Computed values

crystal & space group & system & functional & out-of-plane (c-axis) ρλ product [10⁻¹⁶ Ω m²] \\
\hline
TiW2CN2 & P-6m2 & - & PBEsol & 106.9 \\
Ni-Al compound NiAl & R-3m & - & PBE & 8.860 \\
strontium cobalt germanide (SrCo2Ge2) & I4/mmm & - & PBEsol & 16.22 \\
Ag-Cu-Al compound AgCu2Al & P-6m2 & - & PBEsol & 11.75 \\
TiTaNbN3 & I4mm & on the lattice of TiTaNbC3 & PBEsol & 6.504 \\
YPd2B2C & I4/mmm & in the unit cell of YNi2B2C & PBEsol & 9.491 \\
Ru-Ir compound RuIr & P-6m2 & - & PBEsol & 4.736 \\
Be & P63/mmc & - & PBE & 25.64 \\
Ni-Cu-Al compound NiCuAl2 & P-6m2 & in the unit cell of AgCuAl2 & PBE & 10.64 \\
calcium nickel phosphide (CaNi2P2) & I4/mmm & - & PBEsol & 9.749 \\
niobium titanium nitride (NbTiN2) & R3m & in the unit cell of HfTiN2 & PBEsol & 11.07 \\
L10 NiCu & P4/mmm & - & LDA & 9.100 \\
NiCuAl3 & P3m1 & - & PBEsol & 17.95 \\
zirconium titanium nitride (ZrTi2N3) & P-3m1 & - & PBE & 7.263 \\
niobium zirconium nitride (NbZr2N3) & P-3m1 & - & PBEsol & 8.093 \\
FePtNi & P3m1 & on the lattice of FeCoNi & PBEsol & 9.701 \\